Calculated properties

We ran r2SCAN meta-GGA on orthorhombic AlPSeZn in Pmc2₁, #26 and found that its volume is 21.9 Å³ per atom. We ran HSE06 hybrid DFT on vaterite CCaO₃ (Ama2 model) and found that its computed least direct gap is 7.06 eV, its density is 2.66 g/cm³ and its energy above competing phases is 48 meV/atom. In the lab, CCaO3 (trigonal (marble), R-3c) shows a density of 2.71 g/cm³.